DFT results

According to BLYP, the (001) surface plane of NiHf2C (space group Cmcm) (5.1 Å film) has a DOS within ~0.2 eV of EF of 0.721 states/eV per atom. At the r²SCAN level, the (100) surface plane of CoTa5 (space group C2/m) (9.6 Å film) (remark: doubtful: it includes the strain energy of another functional's geometry) shows a surface energy per unit area of 2.83 J/m². At the PBEsol level, InCaCsBr6 (space group P312) shows a wavenumber of the lowest-lying optical phonon at the Brillouin zone centre (negative if imaginary) of 21.05 cm⁻¹. According to r²SCAN, V2Ti3C5 (space group C2/m) has a formation energy per atom of -0.86 eV/atom. At the SevenNet-l3i5 (machine-learned potential) level, Cd substituting for Sb in a sheet of ScSbSe3 (1 in 4) shows a substitutional energy of -0.41 eV. According to r²SCAN, the (001) surface plane of Sn6Ni4Ca (space group I-42m) (9.4 Å film) has a DOS within ~0.2 eV of EF of 0.464 states/eV per atom. According to PBEsol, a neutral Al(Ni) center (site 1 of 3) in Al6Cu2Ni3Co (space group Amm2) (24-atom cell) has a DOS within ~0.4 eV of EF of 0.320 states/eV per atom, a spin polarization near the Fermi level of -0.69 %, a total spin moment ms of the cell of 0.106 Bohr magnetons and a largest single-site spin moment (m_max) of 0.058 Bohr magnetons. At the r²SCAN level, VTiC (space group I41md) shows an a-axis length of 6.116 Å, a length of lattice vector c of 7.673 Å, a density ρ of 5.130 g/cc, a mean NN distance of 2.015 Å and a closest atom–atom distance of 1.979 Å. At the HSE06 level, the (001) surface of ScNi4As2 (space group P42/mnm) (3.7 Å film) (remark: doubtful: it includes the strain energy of another functional's geometry) shows a surface energy per unit area of 1.57 J/m². At the PET-OMAD-S (machine-learned potential) level, the (001) surface plane of InKS (space group Cmcm) (9.0 Å film) shows a surface energy per unit area of 0.24 J/m². At the PBEsol level, a neutral As-on-Se antisite (site 1 of 2) in Y4AuAsSe2 (space group P2/m) (32-atom cell) shows a DOS within ~0.4 eV of EF of 0.516 states/eV per atom. According to r²SCAN, P substituting for S in Mg2OS (space group Pmmn) (1 in 8) has a total spin moment ms of the cell of 1 Bohr magnetons and a largest single-site spin moment (m_max) of 0.436 Bohr magnetons. At the HSE06 level, NiSrSi2 (space group R-3m) shows a DOS within ~0.2 eV of EF of 0.245 states/eV per atom and a Fermi velocity averaged over the Fermi surface of 7.760 10⁵ m/s. According to PBEsol, the (010) surface plane of La2Sb (space group Pnma) (10.1 Å film) has a surface energy per unit area of 0.85 J/m². At the TM level, a slab model of the (100) surface of Ni3Ru4 (about 8 Å thick ({221} on the underlying cubic axes), with Rh for the outermost Ru) shows a DOS within ~0.2 eV of EF of 1.471 states/eV per atom. According to LDA, In substituting for Si in ilmenite-type ZnSiO3 (space group R-3) (1 in 8) (remark: doubtful: the moment doesn't fit the electron count, so bands are partly filled on this k-mesh) has a total spin moment ms of the cell of 0.663 Bohr magnetons and a largest single-site spin moment (m_max) of 0.042 Bohr magnetons. At the WC level, the (101) surface of Rb2TeCl6 (space group I4/m) (11.8 Å film) (remark: doubtful: it includes the strain energy of another functional's geometry) shows a surface energy per unit area of 0.04 J/m². According to r²SCAN, the (001) surface plane of AuPd2La (space group Pmma) (20.5 Å film) has a mean NN distance of 2.768 Å, a film thickness (nucleus to nucleus) of 19.00 Å and a closest atom–atom distance of 2.672 Å. At the HSE06+D3(BJ) level, a Si(As) center in AsP (space group P21/m) (1 in 16) (remark: doubtful: it includes the strain energy of another functional's geometry) shows a substitutional energy of 0.35 eV. At the PBEsol level, the (101) surface plane of Sc3GeN (space group P4/mbm) (3.5 Å film) shows a surface energy per unit area of 1.65 J/m². According to PBEsol, a neutral V(In) center in InRh2Mg (space group P4/mmm) (32-atom cell, from the pure elements) has a formation enthalpy of 4.14 eV. At the r²SCAN level, a neutral V(La) center (14-fold site) in PdLa3 (space group Cmcm) (24-atom cell) shows a DOS within ~0.4 eV of EF of 1.267 states/eV per atom. At the GAM level, the (100) surface of Li2AgAsS4 (space group I-42m) (5.5 Å film) shows a theoretical bandgap energy of 2.22 eV. At the optB86b-vdW level, NbB2 (space group P-3m1) shows a DOS within ~0.4 eV of EF of 0.345 states/eV per atom. At the mBEEF level, a neutral Cu(Ir) center (next to 12 Ir) in CuIr3 (space group P4/mmm) (32-atom cell) shows a DOS within ~0.4 eV of EF of 0.866 states/eV per atom. According to r²SCAN, ZrZn2Sb (space group I-4m2) has an a-axis length of 4.008 Å, a length of lattice vector c of 9.257 Å, a density ρ of 7.677 g/cc, a mean NN distance of 2.834 Å and a closest atom–atom distance of 2.834 Å. According to GAM, In3Pd2PtY3 (space group P-62m) (remark: doubtful: it includes the strain energy of another functional's geometry) has a formation energy per atom of -0.62 eV/atom. At the r²SCAN+D3(BJ) level, the (001) surface plane of NbTi2Si6 (space group C222) (13.1 Å film) shows a workfunction of 3.78 eV. At the vdW-DF3-opt2 level, the (10-10) surface plane of Al3In2PdY3 (space group P-62m) (12.3 Å film) shows a workfunction of 3.71 eV. At the HISS level, the (001) surface of HfZr5In6 (space group Immm) (19.8 Å film) shows a theoretical bandgap energy of 0.00 eV. At the LDA level, a slab model of the (010) surface of FeMn5 (about 11 Å thick, with V for the outermost Mn) (remark: doubtful) shows a magnetic moment per atom of 0.00 μB/atom. According to r²SCAN, VTiNb2S2O6 (space group Amm2) has a largest single-site spin moment (m_max) of 1.645 Bohr magnetons.